DFT results

DFT-r2SCAN gives tetragonal Ca2Rh4PdSb3 (space group No. 115) a minimum Rh–Sb interatomic distance of 2.52 angstrom, a minimum Rh–Pd interatomic distance of 2.64 angstrom and a minimum Ca–Rh interatomic distance of 3.20 angstrom. DFT-r2SCAN gives tetragonal TiV2Ru5B2 (space group No. 127) a ρ × λ (worst axis) of 89.5 ×10⁻¹⁶ Ω m².